| formula | symmetry | case | functional | remark | Voronoi atomic spin population ρ [electrons] |
|---|---|---|---|---|---|
| HfO2 (hafnium oxide) | Pca21 | (Mg_Hf–La_Hf) defect complex, charge 0, spin 1/2, about C1 symmetry, nucleus: La with 8 O at 2.19 to 2.99 Å, part of the defect, 4.04 Å from the atom with the most spin | DFT-HSE06 | the electron may be partly the host's own | 0.000 |